## GaAl₂P₃ (P3m1, trigonal)
DFT (PBEsol) results
elastic Debye temperature θD: 489.1 K

## ZrTiGe (R3m, rhombohedral)
DFT (PBEsol) results
elastic Debye temperature θD: 290.3 K

## InAlN2 (R3m)
DFT (PBEsol) results
elastic Debye temperature θD: 524.3 K

## SrMg3O4 (Pm-3m)
DFT (PBEsol) results
elastic Debye temperature θD: 686.8 K

## RuPtAgAl (F-43m, cubic)
DFT (PBEsol) results
elastic Debye temperature θD: 293.2 K

## CaMg₂Bi₂ (P-3m1, trigonal), 4 GPa
DFT (PBEsol) results
elastic Debye temperature θD: 236.4 K

## NaSbN₂ (R-3m, rhombohedral)
DFT (PBEsol) results
elastic Debye temperature θD: 511.1 K

## Ir₃Si (Pm-3m, cubic)
DFT (PBEsol) results
elastic Debye temperature θD: 398.3 K

## Na (C2/m, monoclinic)
PET-OMAD-S (machine-learned potential) results
remark: doubtful
elastic Debye temperature θD: 164.1 K
expt.: Na (Im-3m): Debye temperature 160 K (approximate value)

## HfNi₂Si₂ (Fmmm, orthorhombic)
PET-OMAD-S (machine-learned potential) results
elastic Debye temperature θD: 393.7 K

## TiAlN₂ (P4/mmm, tetragonal)
DFT (PBEsol) results
elastic Debye temperature θD: 1012 K

## IrCu (P4/mmm, tetragonal)
DFT (PBE) results
elastic Debye temperature θD: 299.5 K

## ZrNbCN (P3m1)
DFT (PBEsol) results
elastic Debye temperature θD: 674.4 K

## Mg3As2 (C2/m)
PET-OMAD-S (machine-learned potential) results
elastic Debye temperature θD: 318.3 K

## T2-MgAl₂C₂
DFT (PBEsol) results
elastic Debye temperature θD: 826.2 K

## Ba₄SO₃ (Pm-3m, cubic)
DFT (PBEsol) results
elastic Debye temperature θD: 285.6 K

## stishovite (SiO₂), 2 GPa
DFT (PBEsol) results
elastic Debye temperature θD: 1173 K
expt.: SiO2 (stishovite, P42/mnm) at ambient pressure: Debye temperature 1217 K (298 K, from elastic constants, from room-temperature elastic moduli)

## ZrNi2Si2 (Fmmm)
DFT (PBEsol) results
elastic Debye temperature θD: 518.1 K

## PdTi (P4/mmm, tetragonal)
DFT (PBEsol) results
elastic Debye temperature θD: 377.3 K

## HfNbCN (P3m1, trigonal)
DFT (PBEsol) results
elastic Debye temperature θD: 573.6 K

## GaYN₂ (P-4m2, tetragonal)
LAK results
elastic Debye temperature θD: 370.8 K

## ordered TiPtGe₀.₅Si₀.₅ (P-4m2, tetragonal)
DFT (PBEsol) results
elastic Debye temperature θD: 349.0 K

## ordered Mg₀.₂₅Cd₀.₇₅O (Pm-3m, cubic)
DFT (PBEsol) results
elastic Debye temperature θD: 412.0 K

## AlB2-type YB₂
DFT (PBEsol) results
elastic Debye temperature θD: 801.6 K